## chalcopyrite GaAgS2 [I-42d], (110) surface plane, 4.1 Å thin film
PET-MAD-S 1.6 (machine-learned potential) results
surface energy: 0.40 J/m2